First-principles data

[LAK on r²SCAN geometries] low-density non-crystalline InGaZnO4 (mass density 4.75 g/cm³), O atom (bonded to 1 Ga and 2 Zn; 3.61 Å from the defect) at interstitial H (charge -1; as a hydroxyl; nearest metals Zn at 2.5 Å, In at 2.6 Å, Zn at 2.6 Å, In at 3.0 Å and Zn at 3.0 Å) (remark: such values missed their lab check; a learned potential made the glass; it may ionize in a larger cell; metals trap two of the electrons, and in HSE06 such forms are almost never as stable as charge +1): ¹⁷O QCC (C_Q) = 4.24 MHz